Formula & Space group & System & measured & Theory & Remark & Heat of formation [eV/atom] \\
\hline
Sc4PdZnGa2 & R-3m & - & - & r²SCAN+D3(BJ)-ATM & - & -0.71 \\
BaInTaO5 & C2/c & - & - & MACE-MPA-0+D3(BJ) (machine-learned potential) & - & -2.71 \\
orthorhombic AgRh₃Pt₅ & Fmm2 & - & - & HSE06 & - & 0.06 \\
hexagonal Pd2Ge & P-62m & - & - & vdW-DF2 & - & -0.34 \\
Cs5AgBr4 & I4/mmm & - & - & PET-OMat-S (machine-learned potential) & - & -1.52 \\
orthorhombic TiWSi & Pnma & - & - & r²SCAN+SOC & - & -0.57 \\
tetragonal BaIrRhB₂ & I4̄m2 & - & - & SevenNet-l3i5 (machine-learned potential) & - & -0.50 \\
β-Mn₃Al₉Si & - & - & - & SOGGA & doubtful & -0.31 \\
Ti3MoC3 & Cmcm & - & - & LDA & doubtful: it includes the strain energy of another functional's geometry & -0.73 \\
monoclinic ordered WSe₀.₅Te₁.₅ & P2₁/m & sheet, layer count 1 & - & vdW-DF2 & - & 0.10 \\
WMo2ReSe8 & Pm & sheet, 1 layer & - & HSE06+D3(BJ) & doubtful: it includes the strain energy of another functional's geometry & -0.38 \\
LaPt2Au2 & Immm & - & - & HSE06 & - & -0.64 \\
tetragonal Ti₄NbW₃Cu₄ & I4mm & - & - & PET-OMat-S (machine-learned potential) & - & -0.11 \\
monoclinic ordered Cd₀.₂Hg₀.₈Se₀.₄S₀.₆ & C2 & - & - & r²SCAN+D3(BJ) & doubtful: it includes the strain energy of another functional's geometry & -0.33 \\
TaRuCo2 & I4/mmm & - & - & LDA & doubtful: it includes the strain energy of another functional's geometry & -0.19 \\
FeCo3Ni8 & P-31m & - & - & r2SCAN & doubtful: it includes the strain energy of another functional's geometry & -0.02 \\
monoclinic In₂GaTeSe₂ & Cm & - & - & r²SCAN+D4 & doubtful: it includes the strain energy of another functional's geometry & -0.57 \\
triclinic Al₂Sn₄O₁₁ & P1̄ & - & - & SevenNet-l3i5+D3(BJ) (machine-learned potential) & - & -1.95 \\
hexagonal KTl & P6₃/mmc & - & KTl (Cmce): formation enthalpy -13.5 kcal/mol (298 K) & PET-OMat-S (machine-learned potential) & - & -0.10 \\
orthorhombic Ti₅Ni₆Al & Immm & - & - & r2SCAN & - & -0.43 \\
hexagonal dichromium nitride & - & - & formation enthalpy -25.6 kcal/mol (298 K) & r2SCAN & - & -0.25 \\
tetragonal TaVMnOs & I4/mmm & - & - & MACE-MPA-0 (machine-learned potential) & - & -0.25 \\
cubic Y₃AlN₄ & Pm3̄m & - & - & PBEsol & - & -1.46 \\
orthorhombic LaCuS₂ & Pnma & - & - & PBEsol & - & -1.44 \\